Formula  Space group  System  Method  Result  experiment
KGaSb4  Pnma, orthorhombic  temperature: 600, bands: hse06, carriers: holes, doping: 19  r2SCAN's bands fitted to HSE06's (with spin-orbit coupling)  HSE06 band gap of the underlying bands, including spin–orbit coupling 0.75 eV  -
tungsten(IV) oxide (WO2)  Pbcn, orthorhombic  -  r2SCAN+rVV10  E_f -2.1 eV per atom  WO2 (P21/c): formation enthalpy = -589.5 kJ/mol (298.15 K)
Ru4AlSi3  Im-3m, cubic  (321) face  DFT-r2SCAN  surface energy σ 2.3 J m-2  -
W3O6(P2O7)  P-62m, hexagonal  -  r2SCAN+rVV10  total magnetic moment per atom 0.0 μB per atom  -
copper(I) orthovanadate (Cu3VO4)  I-42m, tetragonal  -  r2SCAN+U  calculated Kane energy parameter of the lowest vertical band-to-band transition 0.03 eV; calculated absorption onset relative to the band gap 0.64 eV; Δn at 589 nm 0.701; real part of the complex refractive index at 589 nm 2.04  -
La6Mg23Si  Fm-3m  -  DFT-r2SCAN  crystal density 2.99 g/cm³; energy relative to competing phases -7 meV atom⁻¹; cohesive energy (E_coh) 2.43 eV per atom; density of states at the Fermi level 0.66 per eV per atom  -
MgSi5C5  P3m1, trigonal  -  DFT-r2SCAN  energy relative to competing phases 42 meV atom⁻¹  -
Re2IrB6  Cmcm, orthorhombic  -  time-dependent r2SCAN  energy of the dominant peak in the electron energy-loss spectrum from time-dependent DFT 27.6 eV  -
ordered Rb0.75K0.25GaO2  P2_1/c, monoclinic  -  r2SCAN+rVV10  crystal density 4.64 g/cm³; energy relative to competing phases -1 meV atom⁻¹; cohesive energy (E_coh) 4.44 eV per atom  -
barium yttrium niobate (Ba2YNbO6)  I4/m, tetragonal  -  Meep, on r2SCAN with the gap of HSE06  wire-grid polarizer extinction ratio at 193 nm 44.5 dB; wire-grid polarizer transmittance at 193 nm 27 %  -
Mg12GaP3N4  P4/mmm, tetragonal  -  r2SCAN, from the optical spectrum  plasma frequency of the conduction electrons 2.38 eV  -
Hg2GaTe3I  Cm  -  r2SCAN+rVV10  calculated smallest valence-to-conduction band separation at the same k-point 1.17 eV  -